DFT results

α-quartz SiO$_{2}$, P$_{\mathrm{Si}}$–C$_{\mathrm{Si}}$ pair, charge 0, spin 1/2, about C1 symmetry, nucleus: O with 1 C at 1.37 Å and 1 Si at 1.63 Å, 1.37 Å from the atom with the most spin
functional: DD-PBE0 on HSE06 geometries
remark: this charge is never the stable one
isotropic hyperfine parameter a for ¹⁷O: -17.5 MHz
anisotropic ¹⁷O hyperfine coupling constant b (A∥ = a + 2b): -18.2 MHz
¹⁷O quadrupole coupling constant: -9.41 MHz
net spin within the atom's Voronoi cell: 0.092 electrons

m-HfO$_{2}$, Cr$_{\mathrm{Hf}}$ defect, charge +2, spin 1, about C1 symmetry, nucleus: O with 3 Hf at 2.15 to 2.20 Å and 1 O at 2.38 Å, 2.96 Å from the atom with the most spin
functional: r2SCAN on HSE06 geometries
remark: a lower, rearranged state exists; in a test radical the isotropic part was over 25% off the all-electron value
isotropic hyperfine parameter a for ¹⁷O: -45.7 MHz
anisotropic ¹⁷O hyperfine coupling constant b (A∥ = a + 2b): -55.3 MHz